Computed values

- ordered Mg0.375Cd0.375Zn0.25O (Amm2), neutral antisite zinc on the cadmium sublattice (Zn_Cd) (site 1 of 2), 32-atom cell: LC-ωPBE calculated widest DOS gap near the Fermi level E_F 7.170 eV, calculated occupied-unoccupied gap 7.170 eV
- VHf2Se6 (P-31m): rVV10 average volume per atom 24.1 Å^3/atom
- IrCo2Ni2Al5 (P4mm), (110) surface, 6.1 Å film: hybrid DFT (HSE06) total magnetic moment per atom 0.23 μB/atom
- W3VSe8 (P-6m2), antimony atom occupying a selenium lattice site (Sb_Se) (site 3 of 4), 1 in 24: rev-vdW-DF2 DOS near E_F (about ±0.4 eV) 0.345 states/eV per atom, spin polarization near the Fermi level -9.14 %, net spin magnetic moment per cell 2.4 μ_B, largest atomic spin magnetic moment 0.768 μ_B
- RhPd12Ag3 (P4/mmm), neutral vacancy on the palladium sublattice (V_Pd) (site 2 of 5), 32-atom cell: DFT-PBEsol DOS near E_F (about ±0.4 eV) 1.286 states/eV per atom, spin polarization near the Fermi level -4.07 %, net spin magnetic moment per cell 3.246 μ_B, largest atomic spin magnetic moment 0.604 μ_B
- germanium diarsenide (GeAs2), neutral vacancy on the arsenic sublattice (V_As) (site 4 of 4) in a sheet, 48-atom cell: hybrid DFT (HSE06) valence band maximum below the vacuum level 5.51 eV
- TaCo2Al5(100) surface (I4/mmm), 9.7 Å film: DFT-PBEsol surface energy 2.31 J m⁻²
- TaNi4Al5(110) surface (P4/mmm), 4.0 Å film: r²SCAN+rVV10 vacuum work function 4.65 eV
- InAlS3 (Cmc21), sheet, 1 layer: HSE06+D3 valence band maximum below the vacuum level 7.58 eV
- MgAg2SiTe2S2 (C2): DFT (LDA) calculated E_g 0.87 eV
- CoPtPdNi(100) surface (I-4m2), 7.5 Å film: DFT (r2SCAN) calculated E_g 0.00 eV
- Cu2NiIn (P4/nmm): PET-OMat-S (machine-learned potential) average volume per atom 13.8 Å^3/atom
- Sr2Pt3AuSi4 (P-4m2), mercury atom occupying a gold lattice site (Hg_Au), 1 in 4: DFT-PBEsol DOS near E_F (about ±0.4 eV) 0.413 states/eV per atom
- Hf5Ru6Sn (Immm), neutral B interstitial, 24-atom cell, from the pure elements: DFT (r2SCAN) E_form 1.84 eV
- niobium(V) oxide (Nb2O5) (P-1), cobalt atom occupying a niobium lattice site (Co_Nb), 1 in 8: optB88-vdW net spin magnetic moment per cell 3.999 μ_B, largest atomic spin magnetic moment 2.124 μ_B
- Sc4Pt2NiZn (R-3m), tantalum atom occupying a scandium lattice site (Ta_Sc) (14-fold site), 1 in 16: DFT (r2SCAN) ΔE_sub 1.50 eV